DFT results

Crystal, Space group, Case, Method, Remark, Result
ordered GaSe0.5S0.5, "Cm, No. 8", -, PET-MAD-S 1.6+D3(BJ) (machine-learned potential), -, volume per atom 23 Å^3/atom
Fe4S2TeSe, "P4mm, No. 99", -, rev-vdW-DF2, -, volume per atom 18 Å^3/atom
Ca2RuH6(111) slab, "Fm-3m, No. 225", 4.1 Å thin film, evGW0@r2SCAN, doubtful, computed lowest direct bandgap 4.676 eV
La4InTe3(100) slab, "I4/mmm, No. 139", 9.6 Å thin film, BLYP, -, DOS within ~0.2 eV of EF 0.527 states/eV per atom
CsCo2P2(100) slab, "I4/mmm, No. 139", 5.5 Å thin film, MACE-MPA-0 (machine-learned potential), -, surface energy 0.9 J/m^2
β1-Cu3Al, -, "substitutional palladium on the aluminum site, 12.5% Pd substitution", r²SCAN, -, DOS within ~0.4 eV of EF 0.261 states/eV per atom
Y2SSe2(010) slab, "Immm, No. 71", 5.6 Å thin film, PBEsol, -, conduction band minimum below the vacuum level 4.1 eV
Rh2ZnSn4, R-3m, "neutral Sn-on-Zn antisite, 28-atom cell, from the pure elements", r²SCAN, -, ΔEf 0.3 eV
HfTeHBr, "R3m, No. 160", -, r2SCAN+D3(BJ), -, volume per atom 21 Å^3/atom
FrKCl2, "R-3m, No. 166", "substitutional barium on the potassium site, 1 in every 7 substituted", BEEF-vdW, doubtful: it includes the strain energy of another functional's geometry, substitution energy 0.5 eV
Rb2N3I, P4/mbm, "Ge substituting for N (5-fold site), 1 in 12", PBEsol, -, substitution energy 2.6 eV
Au4Si, "C222_1, No. 20", -, PET-OMAD-S (machine-learned potential), doubtful: it relaxed to a cell whose proportions differ from the given one's by over 8%, volume per atom 17 Å^3/atom